DFT results

- Ag2RhCu (#99), keeping the Ir2RhCu lattice: r2SCAN e-ph resistivity at 300 K (I ∥ ab) 10.50 micro-ohm cm, phonon-limited resistivity along the c axis at 300 K 15.09 micro-ohm cm, total EPC strength λ 0.252, conduction-electron mean free path at 300 K 9.227 nm